amorphous SiO2 with 4.1 OH per nm², band of the bend of OH bonded to Si (mixed with the motion of the slab's own bonds; antisymmetric Si-O stretch of OH bonded to Si; the 2nd highest in wavenumber of 4 such; 2 modes per cell), 1.5 nm² cell | PBEsol (remark: such values missed their lab check in r2SCAN+rVV10; one small patch, and a learned potential made the glass) | harmonic band position averaged over modes with intensities as weights: 1050 cm⁻¹
(0001) surface of β-Si$_{3}$N$_{4}$ bearing 6.0 NH$_{2}$ and 6.0 NH per square nanometer, band of the N-C stretch of CH3 bonded to N (mixed with the skeletal bend at N bonded to two C and Hf; the highest in wavenumber of 3 such; one mode per cell) at the reacting site after the step N-H* + Hf(NEtMe)4 → N-Hf(NEtMe)3* + HNEtMe, 1.5 nm² cell | r2SCAN+rVV10 (remark: such values missed their lab check in r2SCAN+rVV10; the product may have lower forms) | harmonic frequency ω: 1131 cm⁻¹
otherwise H-covered Si(111), band of the antisymmetric deformation of GeH3 bonded to Si (2 modes per cell) at the reacting site after the step GeH4(g) → GeH3* + H* (at two neighbouring top atoms (bare Si and bare Si)), 1.2 nm² cell | PBEsol (remark: the product may have lower forms) | harmonic band position averaged over modes with intensities as weights: 841 cm⁻¹